Calculated properties

| Compound | Case | Theory | Remark | Result |
|---|---|---|---|---|
| (101)-oriented α-cristobalite SiO2 with a single-silanol surface concentration of 4.9 × 10¹⁴ cm⁻² | Si atom (in a molecule with no bond to the surface; bonded to N and 3 C; one of 2 alike) of intact adsorbed SiMe3(NHSiMe3), 0.61 nm⁻² coverage | PBEsol ΔSCF on r2SCAN+rVV10 geometries | not checked against measurements | core-level Si 2p3/2 binding-energy shift (relative to Si bonded to N and 3 C in gaseous SiMe3(NHSiMe3)) 0.05 eV |
| bare NiAl(110) | Si atom (bonded to 2 N and 2 C) of intact adsorbed SiMe2(NMe2)2, coverage 1.08 per nm² | PBEsol ΔSCF on r2SCAN+rVV10 geometries | not checked against measurements; the hole is probably overscreened in this small cell | core-level Si 2p3/2 binding-energy shift (relative to Si bonded to 2 N and 2 C in gaseous SiMe2(NMe2)2, after adding the adsorbate-free surface's work function) 1.04 eV |
| CoSi2(111) (bare, Si-Co-Si termination) | Si atom (bonded to H and 3 N) of intact adsorbed SiH(NMe2)3, 0.91 nm⁻² coverage | r2SCAN ΔSCF on r2SCAN+rVV10 geometries | not checked against measurements; at best metastable, as a reacted form is lower; the hole is probably overscreened in this small cell | core-level Si 2p3/2 binding-energy shift (relative to Si bonded to H and 3 N in gaseous SiH(NMe2)3, after adding the adsorbate-free surface's work function) 1.54 eV; final-state (screening) part of the Si 2p3/2 shift (relative to Si bonded to H and 3 N in gaseous SiH(NMe2)3, after adding the adsorbate-free surface's work function) -2.04 eV |
| bare monoclinic HfO2(-111) | Si atom (bonded to N and 3 C) of intact adsorbed SiMe3(NMe2), coverage 0.76 per nm² | HSE06 ΔSCF on r2SCAN+rVV10 geometries | not checked against measurements | binding-energy shift ΔE_B of the Si 2p3/2 level from that of Si bound to N and 3 C in gaseous (CH3)3SiN(CH3)2 0.39 eV |
| O-covered Mo(110) (0.50 ML, threefold sites, 2×1) | Si atom (in H6NSi3; bonded to 2 H and N, and to O of the surface; one of 2 alike) of reacted trisilylamine (split into H6NSi3 (on Mo and O) and 3 × H (on Mo)), 0.89 nm⁻² coverage | RPBE ΔSCF on r2SCAN+rVV10 geometries | not checked against measurements; other products may be lower | Si 2p3/2 binding energy shift relative to Si bonded to 3 H and N in gas-phase SiH3(NSi2H6), with the work function of the adsorbate-free surface added -0.58 eV |
| clean TiN(100) | Si atom (in H9NSi3; bonded to 2 H and N, and to N of the surface) of reacted trisilylamine (rearranged), 0.86 nm⁻² coverage | RPBE ΔSCF on r2SCAN+rVV10 geometries | not checked against measurements; other products may be lower | Si 2p3/2 binding energy shift relative to Si bonded to 3 H and N in gas-phase SiH3(NSi2H6), with the work function of the adsorbate-free surface added -2.70 eV |
| hydroxyl-covered (0001) face of alpha-Al2O3 bearing 15.3 bridged OH groups per square nanometre | Si atom (bonded to 4 F, and to O of the surface) of intact adsorbed SiF4, 0.73 nm⁻² coverage | HSE06 ΔSCF on r2SCAN+rVV10 geometries | not checked against measurements; a bond of the surface opens | Si 2p3/2 core-level shift with respect to Si bound to 4 F atoms in gaseous SiF4 -3.57 eV |
| bare a-InGaZnO4 | Si atom (bonded to 2 N and 2 C) of intact adsorbed SiMe2(NMe2)2, 0.86 nm⁻² coverage | r2SCAN ΔSCF on r2SCAN+rVV10 geometries | not checked against measurements; one small patch, and a learned potential made the glass | Si 2p3/2 CLS w.r.t. Si coordinated to 2 N and 2 C in the free Me2Si(NMe2)2 molecule 1.97 eV; initial-state part of the Si 2p3/2 shift (relative to Si bonded to 2 N and 2 C in gaseous SiMe2(NMe2)2) 3.02 eV; final-state (screening) part of the Si 2p3/2 shift (relative to Si bonded to 2 N and 2 C in gaseous SiMe2(NMe2)2) -1.05 eV |
| Ru(0001) surface with a 1/4 ML p(2×2) oxygen adlayer in hcp hollow sites | Si atom (bonded to 2 H and 2 Cl) of intact adsorbed SiH2Cl2, 0.99 nm⁻² coverage | RPBE ΔSCF on r2SCAN+rVV10 geometries | not checked against measurements; at best metastable, as a reacted form is lower | vacuum-referenced Si 2p3/2 binding-energy shift (work function of the adsorbate-free surface added) vs. gas-phase SiH2Cl2 (Si bonded to 2 H and 2 Cl) -1.79 eV |
| bare RuAl(110) | Si atom (bonded to C and 3 Cl) of intact adsorbed SiMeCl3, coverage 1.00 per nm² | RPBE ΔSCF on r2SCAN+rVV10 geometries | not checked against measurements; at best metastable, as a reacted form is lower | core-level Si 2p3/2 binding-energy shift (relative to Si bonded to C and 3 Cl in gaseous SiMeCl3, after adding the adsorbate-free surface's work function) -1.59 eV |
| bare Cu(111) | Si atom (bonded to 3 O and C) of intact adsorbed Si(nPr)(OMe)3, coverage 0.67 per nm² | PBEsol ΔSCF on r2SCAN+rVV10 geometries | not checked against measurements | core-level Si 2p3/2 binding-energy shift (relative to Si bonded to 3 O and C in gaseous Si(nPr)(OMe)3, after adding the adsorbate-free surface's work function) 0.04 eV |
| a-Si3N4 with 4.3 NH2/nm² and 4.3 NH/nm² | Si atom (bonded to 4 F, and to N of the surface) of intact adsorbed SiF4, 0.86 nm⁻² coverage | r2SCAN ΔSCF on r2SCAN+rVV10 geometries | not checked against measurements; one small patch, and a learned potential made the glass; the surface is metastable, as it has a lower form; at best metastable, as a reacted form is lower | Si 2p3/2 core-level shift with respect to Si bound to 4 F atoms in gaseous SiF4 -3.66 eV; Si 2p3/2 binding-energy shift excluding final-state relaxation, relative to Si coordinated to 4 F in gaseous SiF4 -1.81 eV; final-state term of ΔBE(Si 2p3/2) vs. gas-phase SiF4 (reference Si bonded to 4 F) -1.85 eV |
| bare AlN(10-10) | Si atom (in C4H12NSi; bonded to 2 C and N, and to N of the surface) of reacted SiMe2(NMe2)2 (split into C4H12NSi (on Al and N) and C2H6N (on Al)), coverage 1.08 per nm² | r2SCAN ΔSCF on r2SCAN+rVV10 geometries | not checked against measurements; other products may be lower | Si 2p3/2 CLS w.r.t. Si coordinated to 2 N and 2 C in the free Me2Si(NMe2)2 molecule 0.23 eV; initial-state part of the Si 2p3/2 shift (relative to Si bonded to 2 N and 2 C in gaseous SiMe2(NMe2)2) 1.50 eV; final-state (screening) part of the Si 2p3/2 shift (relative to Si bonded to 2 N and 2 C in gaseous SiMe2(NMe2)2) -1.27 eV |
| (111) surface of iridium with 25% of its fcc hollows occupied by oxygen in a 2×2 superstructure | Si atom (in C6H14NSi; bonded to N, and to O and 2 Ir of the surface) of reacted SiH3(NiPr2) (split into C6H14NSi (on Ir and O), 2 × H (on Ir) and OH (with O from the slab, with no bond to the surface)), 0.98 nm⁻² coverage | PBEsol ΔSCF on r2SCAN+rVV10 geometries | not checked against measurements; other products may be lower | Si 2p3/2 binding energy shift relative to Si bonded to 3 H and N in gas-phase SiH3(NiPr2), with the work function of the adsorbate-free surface added -0.13 eV |
| pristine p(2×2)-reconstructed Si(100) with buckled dimers | Si atom (in H8NSi3; bonded to 3 H and N; Si-N 1.75 Å) of reacted trisilylamine (split into H8NSi3 (on Si) and H (on Si)), 0.85 nm⁻² coverage | HSE06 ΔSCF on r2SCAN+rVV10 geometries | not checked against measurements; other products may be lower | ΔE_B(Si 2p3/2) relative to gaseous SiH3(NSi2H6) (reference Si bound to 3 H and N) -0.49 eV |
| clean MgO(100) | Si atom (in C3H9Si; bonded to 3 C, and to O of the surface) of the adsorbed product of the step SiMe3(NMe2) → SiMe3* + NMe2*, 0.71 nm⁻² coverage | r2SCAN ΔSCF on r2SCAN+rVV10 geometries | not checked against measurements; the product may have lower forms | binding-energy shift ΔE_B of the Si 2p3/2 level from that of Si bound to N and 3 C in gaseous (CH3)3SiN(CH3)2 -0.53 eV; initial-state part of the Si 2p3/2 shift (relative to Si bonded to N and 3 C in gaseous SiMe3(NMe2)) 0.42 eV; final-state (screening) part of the Si 2p3/2 shift (relative to Si bonded to N and 3 C in gaseous SiMe3(NMe2)) -0.95 eV |